## tetragonal TlS (No. 140)
r²SCAN results
lattice parameter along the a axis: 7.876 Å
c lattice constant: 6.900 Å
crystal density: 7.338 g/cm³
nearest-neighbor distance averaged over all atoms: 2.778 Å
average bond length from Tl to its 4 closest atoms: 2.982 Å
experiment: a = 7.79, c = 6.79 Å (tetragonal), density 7.62 g/cm³ (tetragonal)

## tetragonal MnCrFe8B4Si2 (No. 87)
PBEsol results
crystal density: 7.106 g/cm³
nearest-neighbor distance averaged over all atoms: 2.091 Å
lattice parameter along the a axis: 5.497 Å
c lattice constant: 10.10 Å
average bond length from Mn to its 4 closest atoms: 2.183 Å
average bond length from Cr to its 4 closest atoms: 2.194 Å